First-principles data

Compound & Symmetry & Case & Theory & Result \\
\hline
Ru2Al3 & I4/mmm & +1.5% uniaxial strain along [100], other dimensions held & r²SCAN & E(ε) − E(0) 3.189 meV per atom; uniaxial stress (tension positive) 5.142 GPa \\
Ti2Co3NiAl10 & Amm2, #38 & ε_[010] = +0.8%, uniaxial & MACE-MPA-0 (machine-learned potential) & E(ε) − E(0) 0.537 meV per atom; uniaxial stress (tension positive) 1.542 GPa \\
WMoSSe2Te & P3m1 & +1% biaxial strain in the (0001) plane & r²SCAN+D3(BJ) & E(ε) − E(0) 2.708 meV per atom; average in-plane stress (tensile positive) 2.134 GPa \\
Sc2BC2 & I4/mmm & +1.5% biaxial strain in the (001) plane & MACE-MPA-0 (machine-learned potential) & E(ε) − E(0) 6.135 meV per atom; average in-plane stress (tensile positive) 5.373 GPa \\
KMgBiI6 & P312, #149 & ε_biax = +1.5% in the (0001) plane, all other strains zero & PET-OMAD-S (machine-learned potential) & E(ε) − E(0) 2.011 meV per atom; average in-plane stress (tensile positive) 0.488 GPa \\
Ga7N2P2As3 & R3m & +1.2% shear strain between [0001] and [1-100] & PET-MAD-S 1.6 (machine-learned potential) & E(ε) − E(0) 0.336 meV per atom; shear stress component 0.514 GPa \\
monoclinic Cu2GeS3 & Cc, #9 & ε_biax = -3% in the (100) plane, all other strains zero & SevenNet-0 (machine-learned potential) & E(ε) − E(0) 18.38 meV per atom; average in-plane stress (tensile positive) -5.524 GPa \\
Zr3GeO8 & I-42m, #121 & ε_[001] = +0.8%, uniaxial & r²SCAN & E(ε) − E(0) 0.542 meV per atom; uniaxial stress (tension positive) 2.260 GPa \\
MgFePd6 & P4/mmm, #123 & under biaxial strain of -1% in the (001) plane & PET-OMat-S (machine-learned potential) & E(ε) − E(0) 1.245 meV per atom; average in-plane stress (tensile positive) -1.358 GPa \\
TiS2 & - & two-dimensional crystal, under an in-plane biaxial strain of +2% & SevenNet-l3i5 (machine-learned potential) & E(ε) − E(0) 7.255 meV per atom; mean in-plane 2D stress (positive = tensile) 1.653 N/m \\
Li2SiO3 & Cmc2_1, #36 & ε_[010] = +3.6%, uniaxial & AM05 & E(ε) − E(0) 4.093 meV per atom; uniaxial stress (tension positive) 3.459 GPa \\
Hf2Te & C2/m & +2% biaxial strain in the (001) plane & PET-OMat-S (machine-learned potential) & E(ε) − E(0) 9.099 meV per atom; average in-plane stress (tensile positive) 2.881 GPa \\